Calculated properties

PBE0-D3(BJ)//ωB97X-D3(BJ) predicts that the reactant complex of the gas-phase reaction WF6 + Si(NH2)3 → WF5 + SiF(NH2)3 (doublet; second reactant: a molecular model of a K centre, which is a threefold Si with an unpaired electron; surface modeled: silicon nitride) (remark: not checked against measurements; strong spin-orbit coupling is left out) has an enthalpy at 298 K relative to the separated reactants of -11.7 kJ/mol.
scalar-relativistic r2SCAN predicts that the Fe–Mo pair (neutral atoms, isolated) (lowest electronic state found, the interaction energy over the bare nuclei's repulsion) (remark: not checked against measurements) has a screening function (2 Å apart) of -0.000116.
LDA on r2SCAN+rVV10 geometries gives a free-standing (111) film of 8 cation layers cut from cubic (Fm-3m) HfO2 (bare, held to its symmetry) (remark: not checked against measurements; keeps its phase only while its symmetry is held) a surface energy (mean of both faces) of 1.30 J/m2, an energy relative to the bulk monoclinic (P21/c) phase of 389.6 meV per cation and a magnitude of the difference between its faces' vacuum levels of 0.00 eV.
r2SCAN with semicore states predicts that an O atom (bonded to 2 In, 1 Ga and 1 Zn at 1.88 to 2.28 Å) (the higher in coupling of 2 such) in amorphous In-Ga-Zn oxide (In:Ga:Zn = 3:1:1) (defect-free, quenched sample 2) (remark: such values missed their lab check; a learned potential made the glass) has a quadrupole coupling C_Q of ¹⁷O of 2.94 MHz.
PBE0-D3(BJ)//ωB97X-V gives gaseous Ru(PhEt) (PhEt: ethylbenzene) (remark: the singlet is spin-contaminated, so the true gap may be twice this) an energy of the singlet relative to the triplet of 32.8 kJ/mol.
PBEsol ΔSCF on r2SCAN geometries predicts that Ga(Ge)-V(O) in rutile GeO₂ [No. 136] (charge +1, atom: O with 2 Ge at 1.79 to 1.99 Å and 1 Ga at 1.88 Å, 1.9 Å from the defect) (remark: such values missed their lab check) has a core-level O 1s binding-energy shift (relative to the perfect crystal) of 0.52 eV.
LDA + Kubo-Greenwood on PBEsol geometries gives antisite disorder in V3Si [Pm-3n] (long-range order parameter 0.75, where 1 is ordered and 0 random, atoms at rest, averaged over directions) (remark: not checked against measurements) a residual resistivity of 106 μΩ cm.
ωB97M-V/SMD//B3LYP-D4 gives water-induced rupture of the Ge–Ge bond in the model SiGe cluster GeH(SiH₃)₂-GeH₃ in aqueous medium (3 further explicit waters, in pure water, direct path with no adduct) (remark: this method missed its lab check) a Gibbs energy of the reactant complex relative to the separated reactants (25 °C) of 19.9 kJ/mol, a Gibbs energy of the first transition state relative to the separated reactants (Ge-O forms and Ge-Ge breaks, 25 °C) of 187.6 kJ/mol, a Gibbs energy of the intermediate relative to the separated reactants (with the bond broken and a new group on the center, 25 °C) of 171.7 kJ/mol and a Gibbs energy of the product complex relative to the separated reactants (25 °C) of 48.4 kJ/mol.
transition-state theory with Eckart tunneling on PBE0-D3(BJ)//ωB97X-D3(BJ) gives the addition MoOCl₄(g) + H₂(g) → MoH(OH)Cl₄(g) (remark: not checked against measurements; may be far slower at low pressure) a log10 of the rate constant in cm³ molecule⁻¹ s⁻¹ (100 °C, high-pressure limit) of -39.1, a log10 of the rate constant in cm³ molecule⁻¹ s⁻¹ (200 °C, high-pressure limit) of -33.8, a log10 of the rate constant in cm³ molecule⁻¹ s⁻¹ (300 °C, high-pressure limit) of -30.1 and a log10 of the rate constant in cm³ molecule⁻¹ s⁻¹ (400 °C, high-pressure limit) of -27.4.
HSE06 ΔSCF on r2SCAN+rVV10 geometries gives a surface Si atom (bonded to 3 Si, and to Cl of the adsorbate; 0.6 Å below the adsorbate-free surface's top heavy atom) beside intact adsorbed SiMe2Cl2 on p(2×2) asymmetric-dimer reconstruction of clean Si(100) (coverage 0.85 per nm²) (remark: its lab check passed, but had no case like this; at best metastable, as a reacted form is lower) a core-level Si 2p3/2 binding energy (from the vacuum level of the adsorbate-free surface, calibrated to one measured line) of 105.19 eV and a core-level Si 2p3/2 binding-energy shift (relative to the substrate's own line) of 0.89 eV.
B3LYP-D4/C-PCM gives the second transition state in the aqueous cleavage of the Si-F bond of Si(OH)3-F by water (helped by HF) (3 further explicit waters, etchant at 1 mol/L, associative path; at this point: Si-F breaks and H transfer) a Si-F distance (bond to the leaving group) of 2.146 Å and a magnitude of the imaginary frequency of 156 cm-1.
PBEsol + harmonic transition-state theory on rescaled RPBE geometries and vibrations gives nitrogen diffusing interstitially in Co [No. 225] (ferromagnetic, under 1 bar each of NH3 and H2, as if the solution stayed dilute and no compound formed) (remark: the same calculation in RPBE missed its lab check on diffusivities; beyond the dilute limit, so only a formal value) a log10 of the permeability in atoms/(m s) (800 °C) of 13.3.
RPBE//rev-vdW-DF2 predicts that Al(CH₃) on CoAl(110) with mixed Al/Co termination (0.91 nm² cell) (remark: not checked against measurements; the program warned about an electronic state) has a mean formation energy per adsorbate (5.5 per nm², against Al(s), CH4(g) and H2(g)) of -0.59 eV.
hybrid DFT (HSE06) predicts that an Auᵢ center in α-Al₂O₃ (remark: a lower state may be missing; the carriers may be the host's own; the guest may have taken a host atom's site; this method missed its lab check on levels) has a zero phonon line (electron capture at charge +2) of 5.22 eV, a relaxation energy (electron capture at charge +2) of 1.65 eV, a mean phonon energy (electron capture at charge +2) of 72 meV, a classical barrier to nonradiative capture (electron capture at charge +2) of 1.93 eV, an emission peak if radiative (electron capture at charge +2) of 3.57 eV and an emission width at 300 K (electron capture at charge +2) of 0.86 eV.
PBEsol + non-self-consistent spin-orbit coupling on rescaled r2SCAN geometries predicts that a freestanding 1.09-nm-thick (110)-oriented thin film of Ir [No. 225] (8 atomic layers, with 9.5 N atoms/nm² adsorbed in an ordered layer on the top face, 300 K, current along [001]) (remark: not checked against measurements) has a ballistic conductance per width of 11.6 G₀/nm, a ballistic conductance per cross-sectional area of 0.831 ×10¹⁵ S/m², a ratio to the bulk's ballistic conductance per area of 0.427 and a ratio to the bulk's conductivity (at the same constant relaxation time) of 0.168.
DFT (LDA) predicts that perovskite SrTiO3 with 1 Ba for Sr in 4 formula units ((111) film at +2% biaxial strain, space group Pm, pseudocubic axes a ≤ b ≤ c) (remark: not checked against measurements; for one orientation of the dopants; the cell is polar, so this may be a frozen ferroelectric's response; its symmetry isn't settled; omits the quantum motion that keeps real SrTiO3 non-polar; includes local shifts around the defects) has an ionic polarization from formal charges of 20.8 μC/cm².
ωB97M-V/C-PCM//B3LYP-D4 gives the aqueous cleavage of the Si-N bond of Si(NH2)3-N(SiH3)2 (a cluster model of silicon nitride) by H3PO4 (3 further explicit waters, etchant at 1 mol/L, associative path) (remark: this method missed its lab check) a Gibbs energy of the reactant complex relative to the separated reactants (25 °C) of 11.6 kJ/mol, a Gibbs energy of the first transition state relative to the separated reactants (Si-O forms, 25 °C) of 20.5 kJ/mol, a Gibbs energy of the first intermediate relative to the separated reactants (adduct, 25 °C) of -18.5 kJ/mol, a Gibbs energy of the second transition state relative to the separated reactants (2 H transfers, 25 °C) of -0.9 kJ/mol, a Gibbs energy of the second intermediate relative to the separated reactants (adduct, 25 °C) of -53.6 kJ/mol and a Gibbs energy of the third transition state relative to the separated reactants (2 H transfers, 25 °C) of 0.7 kJ/mol.
CCSD(T)//ωB97X-D3(BJ) predicts that the splitting of a free CI₃ molecule into neutral CI₂ and I fragments (remark: not checked against measurements) has a bond dissociation energy at 0 K of 1.80 eV.
transition-state theory on ωB97M(2)//PBE0-D3(BJ) gives the gas-phase reaction AsH2(OSiMe3) → AsH + SiMe3(OH) (remark: not checked against measurements; the products need a change of spin) a log10 of the high-pressure rate constant in s⁻¹ (200 °C) of -10.9, a log10 of the high-pressure rate constant in s⁻¹ (300 °C) of -6.7 and a log10 of the high-pressure rate constant in s⁻¹ (400 °C) of -3.7.
DFT (PBEsol) gives Li and Hf co-doped wurtzite AlN (12.5% and 25% of cation sites, respectively) (stress-free, one quasi-random Al30Hf12Li6N48 cell) a longitudinal sound speed along c at open circuit of 6.22 km/s.
RPBE//rev-vdW-DF2 gives BH2Br adsorbed on Mo(110) (remark: the same calculation in rev-vdW-DF2 missed its lab check; some starts fell apart, so it may be short-lived) an adsorption energy (negative if bound) of -2.16 eV and a formation energy (against BH3(g), HBr(g) and H2(g)) of -2.95 eV.
r2SCAN with semicore states predicts that an O atom (bonded to 1 In, 1 Ga and 1 Zn at 1.80 to 2.17 Å) in reduced-density amorphous InGaZnO₄ (ρ = 5.53 g cm⁻³) (defect-free, quenched sample 4) (remark: such values missed their lab check; a learned potential made the glass) has a quadrupole coupling C_Q of ¹⁷O of 4.75 MHz.
ωB97M(2)//PBE0-D3(BJ) predicts that the gas-phase reaction InH2(NHMe) → InH3 + HN=CH2 (remark: not checked against measurements) has a reaction enthalpy at 298 K of 127.9 kJ/mol.
PBE0-D3(BJ)/SMD//B3LYP-D4 predicts that the aqueous cleavage of the Si-O bond of Si(C2H5)(OH)2-OSiH3 (a cluster model of a low-k film or a silane's monolayer) by OH⁻ (3 further explicit waters, etchant at 1 mol/L, associative path) (remark: this method missed its lab check; the change with temperature is unreliable) has a log10 of the Eyring rate per bond in s⁻¹ (80 °C, 1 mol/L of etchant) of 1.7.